According to DFT-PBE, a 2D sheet of PtZrSSe3 (+0.75% equibiaxial in-plane strain) has a strain energy per atom of 0.878 meV per atom and a mean in-plane 2D stress (positive = tensile) of 0.588 N/m.
According to DFT-HSE06, cubic perovskite cesium tin bromide (under biaxial strain of +2.4% in the (001) plane) has a calculated minimum direct energy gap of 1.213 eV.
According to PET-OMat-S (machine-learned potential), WTi4C5 (R-3m) (-2.25% biaxial strain in the (0001) plane) has a volume of 10 Å³ per atom.
At the DFT (LDA) level, 2H-molybdenum ditelluride (P6_3/mmc, no. 194) (under biaxial strain of +1% in the (0001) plane) shows a strain energy per atom of 2.516 meV per atom and a mean in-plane stress (negative in compression) of 1.602 GPa.
At the PET-OMat-S (machine-learned potential) level, Hf2WMoN4 (C2/m, no. 12) shows a volume of 11 Å³ per atom.
At the DFT-PBEsol level, a 2D sheet of SnSSe (using the WSSe cell parameters) shows a calculated band gap of 0.0 eV.
At the optB88-vdW level, TaWMoN3 (R3) (-1.5% biaxial strain in the (0001) plane) shows a density of electronic states g(E) within roughly 0.2 eV on either side of the Fermi level of 0.494 states/eV per atom, a strain energy per atom of 10.29 meV per atom and a mean in-plane stress (negative in compression) of -10.72 GPa.
At the PBE+U level, Rb2TaVO6 (C2/m, no. 12) shows an a-axis length of 9.525 Å, a unit-cell edge length b of 8.319 Å, a lattice parameter c of 8.238 Å and a cell angle beta (conventional cell) of 94.90 deg.
At the DFT-PBEsol level, ordered In0.75Ga0.25As (R3m, no. 160) (+1.6% (0001) biaxial strain, out-of-plane dimension fixed) (remark: without LO-TO splitting) shows an ω_max(Γ) of 238 cm⁻¹.
According to DFT-PBE, LiBaB3S6 (Cc, no. 9) (under biaxial strain of +3% in the (001) plane) has a maximum distance from B to its first-shell neighbors of 1.840 Å and an ε⊥ (normal to the (001) plane) of -3.287 %.
At the GLLB-SC level, zinc-blende GeC (F-43m) (-0.75% biaxial strain in the (110) plane) shows a me* of 0.33 m_0.
According to DFT-r2SCAN, a 2D sheet of BiSbS3 (uniaxially strained in-plane by +1.5%, normal to a shortest lattice vector, remaining dimensions unchanged) (remark: doubtful) has an E_vac − E_CBM of 5.3 eV.
At the LDA (VWN) level, BaAlSiH (P3m1, no. 156) (+1% (0001) biaxial strain, out-of-plane dimension fixed) shows a direction-averaged hole mass mh (harmonic mean) of 0.627 m_0.
According to DFT-PBE, MoTi (Pm-3m, no. 221) (using the NbTi cell parameters) has a bulk modulus B0 of 116 GPa.
According to rev-vdW-DF2, Zr2WVN4 (Cm) has a calculated band gap of 0.0 eV.
At the DFT-HSE06 level, α-cesium lead iodide (Pm-3m, no. 221) shows a calculated minimum direct energy gap of 1.994 eV.